Task: estimate the r2SCAN result for a Ga atom (bonded to 4 O; 3.93 Å from the defect) at interstitial H (charge +1; as a hydroxyl; nearest metals Zn at 2.3 Å, Zn at 2.4 Å, Ga at 2.5 Å, Ga at 2.8 Å and In at 3.2 Å) in amorphous phase of InGaZnO₄ (270 K/ps quench) (remark: not checked against measurements; a learned potential made the glass; without the cell's charged background, about 0.2 eV higher per unit of positive charge; with the core hole its sign may differ).
Answer: initial-state contribution to the Ga 1s binding energy shift from the average over Ga atoms in the defect-free film 0.66 eV and initial-state contribution to the Ga 1s binding energy shift, referenced to the same atom with no defect present 0.11 eV